First-principles data

At the DFT-r2SCAN level, rhombohedral SrMg₂Au₂Sn₂ (space group No. 166) (remark: metallic, and in good metals electrons carry most of the heat) shows a ratio of bulk to shear moduli (K/G) of 2.15, a longitudinal elastic wave velocity (vl) of 3.44 km s⁻¹, a transverse wave speed cT of 1.84 km s⁻¹, a Debye-averaged speed of sound of 2.06 km s⁻¹, a Debye characteristic temperature of 213 K and a minimum lattice thermal conductivity of 0.48 W/(m·K).
According to DFT-r2SCAN, monoclinic La₂AlSn (space group No. 11) (remark: metallic, and in good metals electrons carry most of the heat) has a ratio of bulk to shear moduli (K/G) of 1.62, a longitudinal elastic wave velocity (vl) of 4.23 km s⁻¹, a transverse wave speed cT of 2.46 km s⁻¹, a Debye-averaged speed of sound of 2.73 km s⁻¹, a Debye characteristic temperature of 258 K and a minimum lattice thermal conductivity of 0.51 W/(m·K).
According to DFT-r2SCAN, orthorhombic La₃Pt₄Ge₂Si₂ (space group No. 71) (remark: metallic, and in good metals electrons carry most of the heat) has a ratio of bulk to shear moduli (K/G) of 3.05, a longitudinal elastic wave velocity (vl) of 4.11 km s⁻¹, a transverse wave speed cT of 1.96 km s⁻¹, a Debye-averaged speed of sound of 2.21 km s⁻¹, a Debye characteristic temperature of 239 K and a minimum lattice thermal conductivity of 0.59 W/(m·K).
At the DFT-r2SCAN level, trigonal Mg₄ZnIn₇ (space group No. 164) (remark: metallic, and in good metals electrons carry most of the heat) shows a ratio of bulk to shear moduli (K/G) of 3.34, a longitudinal elastic wave velocity (vl) of 3.40 km s⁻¹, a transverse wave speed cT of 1.57 km s⁻¹, a Debye-averaged speed of sound of 1.77 km s⁻¹, a Debye characteristic temperature of 185 K and a minimum lattice thermal conductivity of 0.45 W/(m·K).
At the r2SCAN+rVV10 level, monoclinic BiScIn₂S₆ (space group No. 11) shows a ratio of bulk to shear moduli (K/G) of 1.99, a longitudinal elastic wave velocity (vl) of 3.69 km s⁻¹, a transverse wave speed cT of 2.03 km s⁻¹, a Debye-averaged speed of sound of 2.26 km s⁻¹, a Debye characteristic temperature of 231 K and a minimum lattice thermal conductivity of 0.51 W/(m·K).
At the DFT-r2SCAN level, monoclinic NbAs₂ (space group No. 12) shows a ratio of bulk to shear moduli (K/G) of 1.38, a longitudinal elastic wave velocity (vl) of 5.99 km s⁻¹, a transverse wave speed cT of 3.64 km s⁻¹, a Debye-averaged speed of sound of 4.02 km s⁻¹, a Debye characteristic temperature of 455 K and a minimum lattice thermal conductivity of 1.1 W/(m·K).
According to r2SCAN+rVV10, C10H15Br2N3Zn (space group P-1) has a ratio of bulk to shear moduli (K/G) of 2.82, a longitudinal elastic wave velocity (vl) of 2.79 km s⁻¹, a transverse wave speed cT of 1.37 km s⁻¹, a Debye-averaged speed of sound of 1.54 km s⁻¹, a Debye characteristic temperature of 209 K and a minimum lattice thermal conductivity of 0.64 W/(m·K).
At the DFT-r2SCAN level, SrUO2(SeO3)2 (space group P-1) shows a ratio of bulk to shear moduli (K/G) of 1.75, a longitudinal elastic wave velocity (vl) of 3.36 km s⁻¹, a transverse wave speed cT of 1.92 km s⁻¹, a Debye-averaged speed of sound of 2.13 km s⁻¹, a Debye characteristic temperature of 249 K and a minimum lattice thermal conductivity of 0.62 W/(m·K).
At the DFT-r2SCAN level, monoclinic Rb₂TiSi₆O₁₅ (space group No. 9) shows a ratio of bulk to shear moduli (K/G) of 1.03, a longitudinal elastic wave velocity (vl) of 5.58 km s⁻¹, a transverse wave speed cT of 3.63 km s⁻¹, a Debye-averaged speed of sound of 3.98 km s⁻¹, a Debye characteristic temperature of 489 K and a minimum lattice thermal conductivity of 1.2 W/(m·K).
According to r2SCAN+rVV10, orthorhombic Y₃Sb₂Se (space group No. 71) (remark: metallic, and in good metals electrons carry most of the heat) has a ratio of bulk to shear moduli (K/G) of 1.60, a longitudinal elastic wave velocity (vl) of 4.70 km s⁻¹, a transverse wave speed cT of 2.74 km s⁻¹, a Debye-averaged speed of sound of 3.04 km s⁻¹, a Debye characteristic temperature of 300 K and a minimum lattice thermal conductivity of 0.62 W/(m·K).
According to DFT-r2SCAN, monoclinic Ca₂Ga₂GeO₇ (space group No. 4) has a ratio of bulk to shear moduli (K/G) of 2.72, a longitudinal elastic wave velocity (vl) of 5.80 km s⁻¹, a transverse wave speed cT of 2.88 km s⁻¹, a Debye-averaged speed of sound of 3.23 km s⁻¹, a Debye characteristic temperature of 405 K and a minimum lattice thermal conductivity of 1.1 W/(m·K).
At the DFT-r2SCAN level, tetragonal LaPtGeO (space group No. 129) (remark: metallic, and in good metals electrons carry most of the heat) shows a ratio of bulk to shear moduli (K/G) of 2.76, a longitudinal elastic wave velocity (vl) of 3.78 km s⁻¹, a transverse wave speed cT of 1.87 km s⁻¹, a Debye-averaged speed of sound of 2.10 km s⁻¹, a Debye characteristic temperature of 234 K and a minimum lattice thermal conductivity of 0.59 W/(m·K).
According to DFT-r2SCAN, orthorhombic SrNb₂O₆ (space group No. 55) has a ratio of bulk to shear moduli (K/G) of 2.27, a longitudinal elastic wave velocity (vl) of 6.28 km s⁻¹, a transverse wave speed cT of 3.31 km s⁻¹, a Debye-averaged speed of sound of 3.70 km s⁻¹, a Debye characteristic temperature of 464 K and a minimum lattice thermal conductivity of 1.3 W/(m·K).
At the DFT-r2SCAN level, hexagonal MnNi₆Sb (space group No. 187) (remark: metallic, and in good metals electrons carry most of the heat) shows a ratio of bulk to shear moduli (K/G) of 2.54, a longitudinal elastic wave velocity (vl) of 5.45 km s⁻¹, a transverse wave speed cT of 2.77 km s⁻¹, a Debye-averaged speed of sound of 3.10 km s⁻¹, a Debye characteristic temperature of 404 K and a minimum lattice thermal conductivity of 1.2 W/(m·K).
At the DFT-r2SCAN level, orthorhombic EuAuIn₂ (space group No. 63) (remark: metallic, and in good metals electrons carry most of the heat) shows a ratio of bulk to shear moduli (K/G) of 1.96, a longitudinal elastic wave velocity (vl) of 3.24 km s⁻¹, a transverse wave speed cT of 1.79 km s⁻¹, a Debye-averaged speed of sound of 1.99 km s⁻¹, a Debye characteristic temperature of 204 K and a minimum lattice thermal conductivity of 0.45 W/(m·K).
At the DFT-r2SCAN level, hexagonal MgIn₂As₂ (space group No. 194) (remark: metallic, and in good metals electrons carry most of the heat) shows a ratio of bulk to shear moduli (K/G) of 1.88, a longitudinal elastic wave velocity (vl) of 4.18 km s⁻¹, a transverse wave speed cT of 2.33 km s⁻¹, a Debye-averaged speed of sound of 2.59 km s⁻¹, a Debye characteristic temperature of 265 K and a minimum lattice thermal conductivity of 0.58 W/(m·K).